{"formula": "Nb2N3", "sg": "Immm", "xc": "r²SCAN", "formation energy [eV per atom]": -1.11}